Simulation summary

hydroxylated wurtzite ZnO(0001), with 5.6 bridging OH per nm², surface O atom (bonded to H and Zn; accepting an H bond from N; 0.7 Å above the adsorbate-free surface's top heavy atom) beside the adsorbed product of the step OH* + N2H4 → NHNH2* + H2O, coverage 0.92 per nm² by r²SCAN ΔSCF on r²SCAN+rVV10 geometries (remark: the slab has an unscreened polarization field; the product may have lower forms) => core-hole screening contribution to the O 1s BE shift relative to the substrate signal 1.27 eV